- VNb4Te4 (No. 8): r2SCAN largest atomic moment 1.88 μB, magnetisation 0.00 T, lead of parallel spins over the best other order -31 meV per magnetic atom
- palladium(II) metaarsenate (No. 162): HSE06 volume 10.5 Å³/atom
- AlSi5B23 (P1): derived from diffusion Monte Carlo on cohesion (with LDA's fixed nodes) and from the RPA on formation and cohesion (on r²SCAN's orbitals) shortfall of the RPA's cohesive energy 0.39 eV per atom
- MoScSbO6 (No. 2): r²SCAN+rVV10 density 4.65 g/cm³, energy above competing phases 34 meV/atom, cohesive energy 5.78 eV/atom
- Mo2SrO6 (No. 2): r2SCAN (remark: the magnetic order is undecided) largest atomic moment 0.06 μB, magnetisation 0.00 T, size of the spin polarisation at Fermi level 4 %, lead of parallel spins over the best other order 0.0 meV per magnetic atom
- MoTiO4F2 (No. 7): r²SCAN+rVV10 volume 12.6 Å³/atom
- Al4RuFe3 (No. 139), double counting: fixed, bands: r2scan, kelvin: 300: r²SCAN+DMFT at 300 K with a fixed double counting, paramagnetic paramagnet's gap by DMFT 0.0 eV, paramagnet's largest lasting local moment along one axis by DMFT 0.63 μB, largest instantaneous local moment along one axis by DMFT 1.81 μB
- InGe2 (P-3m1): r2SCAN volume 24.7 Å³/atom
- Zr4PtGa3 (Amm2), (210) surface: r2SCAN work function 4.31 eV
- Mn5Zn3O8 (No. 217): r²SCAN+U volume 12.7 Å³/atom
- ordered CrTe0.5Se0.5(11-24) surface (No. 187): r2SCAN surface energy 0.49 J/m2
- AgPt4Mn (No. 123), double counting: fixed, bands: r2scan, kelvin: 600: r²SCAN+DMFT at 600 K with a fixed double counting, paramagnetic paramagnet's gap by DMFT 0.0 eV, paramagnet's largest lasting local moment along one axis by DMFT 3.90 μB, largest instantaneous local moment along one axis by DMFT 4.02 μB
- La2YRhO6 (P4/mcc): r2SCAN net magnetic moment 0.00 μB/atom
- NiBi2S5 (No. 12): r²SCAN+rVV10 density 6.16 g/cm³, energy above competing phases 151 meV/atom, cohesive energy 3.48 eV/atom
- LaYMgO4 (P21/c): r2SCAN formation energy -3.44 eV/atom
- BeZrSiO5 (P21/c): r2SCAN electronic permittivity by r2SCAN 3.73